Calculated properties

Pd5SbGe (#123) / LDA (remark: doubtful: it includes the strain energy of another functional's geometry) / formation energy from the elements: -0.41 eV per atom
SrCa3Ag6Ge2 (R3m) / PET-MAD-S 1.6 (machine-learned potential) / formation energy from the elements: -0.30 eV per atom
BiFeO3 (#167) / vdW-DF-cx (remark: doubtful) / formation energy from the elements: -1.45 eV per atom
D022 TiAl3 / r2SCAN / formation energy from the elements: -0.44 eV per atom [experiment: formation enthalpy = -34 kcal/mol]